DFT results

Tl8I4Br3F (C2/m) | r2SCAN+rVV10 | mean Tl Bader volume 32.4 Å^3 | mean I Bader volume 49.6 Å^3 | mean Br Bader volume 37.3 Å^3 | mean F Bader volume 17.3 Å^3
Tb₄Si₃S₁₂ (P2₁/c) | r2SCAN | mean Tb Bader volume 16.5 Å^3 | mean Si Bader volume 5.3 Å^3 | mean S Bader volume 29.6 Å^3
MgAg₃Al (P2₁/c) | r2SCAN | mean Mg Bader volume 6.0 Å^3 | mean Ag Bader volume 21.5 Å^3 | mean Al Bader volume 14.6 Å^3
NaLiBa₂Br₆ (P2₁/c) | r2SCAN+rVV10 | mean Na Bader volume 8.9 Å^3 | mean Li Bader volume 3.9 Å^3 | mean Ba Bader volume 27.2 Å^3 | mean Br Bader volume 38.8 Å^3
HfPdGa (P-62m) | r2SCAN | mean Hf Bader volume 14.0 Å^3 | mean Pd Bader volume 21.0 Å^3 | mean Ga Bader volume 16.2 Å^3
K₂AgRhBr₆ (P-3m1) | r2SCAN+rVV10 | mean K Bader volume 22.9 Å^3 | mean Ag Bader volume 20.1 Å^3 | mean Rh Bader volume 14.4 Å^3 | mean Br Bader volume 35.1 Å^3
Tl₃Pb₂CeTe₆ (C2/m) | r2SCAN+rVV10 | mean Tl Bader volume 30.4 Å^3 | mean Pb Bader volume 27.6 Å^3 | mean Ce Bader volume 21.7 Å^3 | mean Te Bader volume 41.3 Å^3
LaHO (P4/nmm) | r2SCAN | mean La Bader volume 19.8 Å^3 | mean O Bader volume 16.0 Å^3 | mean H Bader volume 10.7 Å^3
Ba₂CoSbO₆ (I4/mmm) | r2SCAN+U | mean Ba Bader volume 20.9 Å^3 | mean Co Bader volume 8.0 Å^3 | mean Sb Bader volume 8.9 Å^3 | mean O Bader volume 12.5 Å^3
Na₃Ca₂PaS₆ (C2/m) | r2SCAN | mean Na Bader volume 9.5 Å^3 | mean Ca Bader volume 13.2 Å^3 | mean Pa Bader volume 18.6 Å^3 | mean S Bader volume 34.0 Å^3
LaPdAuGa2 (P4/nmm) | r2SCAN | mean La Bader volume 22.2 Å^3 | mean Pd Bader volume 21.3 Å^3 | mean Au Bader volume 26.2 Å^3 | mean Ga Bader volume 15.7 Å^3
Hf3ZrAs2P2 (P3m1) | r2SCAN | mean Hf Bader volume 13.6 Å^3 | mean Zr Bader volume 13.9 Å^3 | mean As Bader volume 25.5 Å^3 | mean P Bader volume 22.7 Å^3
ZnGaAl₂ (P4/mmm) | r2SCAN | mean Zn Bader volume 17.1 Å^3 | mean Ga Bader volume 18.8 Å^3 | mean Al Bader volume 13.8 Å^3
Rh₃Cu₅ (R-3m) | r2SCAN | mean Rh Bader volume 14.9 Å^3 | mean Cu Bader volume 11.1 Å^3
IrPdPt (P3m1) | r2SCAN | mean Ir Bader volume 15.0 Å^3 | mean Pd Bader volume 13.9 Å^3 | mean Pt Bader volume 15.4 Å^3
BaInBi2 (P4/nmm) | r2SCAN+rVV10 | mean Ba Bader volume 29.0 Å^3 | mean In Bader volume 27.3 Å^3 | mean Bi Bader volume 41.5 Å^3